Simulation summary

* CeZrSbO6 in P312: SevenNet-l3i5 (machine-learned potential) ΔH_f -2.6 eV per atom
* Fe5CoGa2 in Pbam: DFT-PBEsol ΔH_f -0.1 eV per atom
* ordered Al0.5Ga0.5 in Pm-3m: DFT-PBEsol ΔH_f 0.1 eV per atom
* La2YBiTe2 in Imm2: DFT-PBEsol ΔH_f -1.4 eV per atom
* In3GaTeSe2S in Cm, ordered Cm structure with 0% unlike-atom pairs: SOGGA11 (remark: doubtful: it includes the strain energy of another functional's geometry) ΔH_f -0.4 eV per atom
* BaSn2Te3 in P-3m1, ordered P3m1 structure with 17% unlike-atom pairs: vdW-DF3-opt1 (remark: doubtful: it includes the strain energy of another functional's geometry) ΔH_f -0.8 eV per atom
* Cr2TaHfC4 in P2/m: DFT-HSE06 (remark: not the ground state) ΔH_f -0.3 eV per atom
* TaRh in P4/nmm: PET-OMat-S (machine-learned potential) ΔH_f -0.4 eV per atom